Calculated properties

Ge(100) 2×1 with both atoms of every dimer bearing one H, etch step (*Ge)2(*GeH)GeH + H2O(g) → (*Ge)(*GeH)GeH(OH) + *GeH (H2O breaking the Ge-Ge back bond), 1.28 nm^2 surface supercell; transition-state theory on ωB97M-V//r²SCAN+rVV10 (remark: r2SCAN+rVV10 missed its lab check on barriers); log10(rate/s⁻¹) per free site, from the gas at 1 Torr and 25 °C: -23.6; log10(rate/s⁻¹) per free site, from the gas at 1 Torr and 250 °C: -12.5; log10(rate/s⁻¹) per free site, from the gas at 1 Torr and 600 °C: -6.4; log10 of the rate constant (s⁻¹) from the adsorbed state at 25 °C: -18.3; log10 of the rate constant (s⁻¹) from the adsorbed state at 250 °C: -5.7